Compound  System  Functional  Remark  Result
hydroxylated m-ZrO2(-111) with 4.5 × 10¹⁴ bridging OH/cm²  reaction HfI4 → HfI3* + I*, in-plane cell area 1.33 nm²  ωB97M-V//r2SCAN+rVV10  r2SCAN+rVV10 missed its lab check on barriers; includes a rearrangement of the surface  activation barrier (from the adsorbed state) 0.51 eV
4H-SiC(0001), with one H on each top Si atom  etch step (*C)3SiH + H2O(g) → (*C)2SiH(OH) + *CH (H2O breaking the Si-C back bond), 0.98 nm² cell  HSE06-D3(BJ)//r2SCAN+rVV10 with a ωB97M-V cluster correction  r2SCAN+rVV10 missed its lab check on barriers; on the hexagonally stacked one of this polytype's two terraces  activation barrier (from the adsorbed state) 2.45 eV; transition-state energy (relative to the separated reactants) 2.35 eV; reverse barrier 1.43 eV; overall barrier (largest rise from any state to a later one) 2.45 eV
clean (110) facet of Mo  reaction iPrOH → C3H7O* + H* (by C-H scission; iPrOH = isopropanol), in-plane cell area 1.12 nm²  r2SCAN+rVV10  this method missed its lab check on barriers  activation barrier (from the adsorbed state) 0.69 eV; transition-state energy (relative to the separated reactants) -0.51 eV
Si(100)-(2×1), with one H on each dimer atom  etch step (*Si)2(*SiH)SiF + HF(g) + H2O(g) → (*Si)(*SiH)SiF2 + *SiH + H2O(g) (HF breaking the Si-Si back bond, with H2O as the proton's relay), 1.18 nm² cell  RPBE//r2SCAN+rVV10  r2SCAN+rVV10 missed its lab check on barriers; a higher saddle may lie on the way; the saddle covers only a later part of the step  activation barrier (from the adsorbed state) 1.58 eV; transition-state energy (relative to the separated reactants) 1.31 eV
β-Si3N4(0001) with 6.0 NH2 and 6.0 NH per nm²  etch step (*N)2Si(OH)2 + HCOOH(g) → (*N)Si(OCHO)(OH)2 + *NH (HCOOH breaking the Si-N back bond; once the site has reacted with 1 H2O; the site also has a dative bond to *NH2), 1.50 nm² cell  HSE06-D3(BJ)//r2SCAN+rVV10  r2SCAN+rVV10 missed its lab check on barriers  activation barrier (from the adsorbed state) 3.13 eV; transition-state energy (relative to the separated reactants) 2.40 eV; reverse barrier 3.22 eV
W(110) bearing 3.5 terrace F per nm²  etch step *WO2F + *F → WO2F2(g) (the W is an adatom, and takes F from the terrace), 1.13 nm² slab cell  rev-vdW-DF2//r2SCAN+rVV10  not checked against measurements; other bonds change too; the saddle may be that of another motion  activation barrier 0.10 eV; reverse barrier (from the adsorbed products) 0.15 eV; overall barrier (largest rise from any state to a later one, desorption included) 3.89 eV
otherwise H-covered Si(110)  reaction CH3* + H* → CH4(g) (recombinative desorption) at two bonded surface atoms (Ge-CH3 and Ge-H), 1.25 nm² cell  r2SCAN+rVV10  this method missed its lab check on barriers  activation barrier (from the start of the path) 2.61 eV; reverse barrier (from the adsorbed products) 1.66 eV
amorphous SiO2 surface bearing 4.1 OH groups per nm²  reaction OH* + CF3COOH → O2CCF3* + H2O (surface group's replacement), in-plane supercell area 1.45 nm²  HSE06-D3(BJ)//r2SCAN+rVV10  not checked against measurements; one patch of a glass that a learned potential made  activation barrier (from the adsorbed state) 1.16 eV; transition-state energy (relative to the separated reactants) 0.19 eV; reverse barrier (from the adsorbed products) 0.66 eV